DFT results

formula  system  theory  remark  result
H-covered Si(001)-2×1, strained by +3.0% in its plane  reaction BH3(g) + H* → BH2* + H2(g) (exchange with a surface group; the two bonds swap partners) at a surface Si atom, 2.51 nm² cell  r2SCAN+rVV10  not checked against measurements; a higher saddle may lie on the way; the saddle covers only a later part of the step; the saddle covers only part of the step  energy barrier of the reverse surface reaction, from adsorbed products 0.06 eV
otherwise H-covered Ge(110)  reaction Si2H5* + H* → SiH2* + SiH4(g) (elimination from an adsorbed fragment; the group's SiH3 leaves with the other site's H) at two bonded surface atoms (Ge-Si2H5 and Ge-H), 1.36 nm² cell  r2SCAN+rVV10  not checked against measurements; other bonds change too  energy barrier of the reverse surface reaction, from adsorbed products 0.70 eV
α-cristobalite SiO₂(101) with 4.9 NH₂ per 100 Å²  etch step (*O)3Si(NH2) + HF(g) → (*O)2SiF(NH2) + *OH (HF breaking the Si-O back bond), 1.63 nm² cell  r2SCAN+rVV10  this method missed its lab check on barriers; a higher saddle may lie on the way; the saddle covers only a later part of the step; the saddle covers only part of the step; the surface is metastable, as it has a lower form  reverse barrier 0.60 eV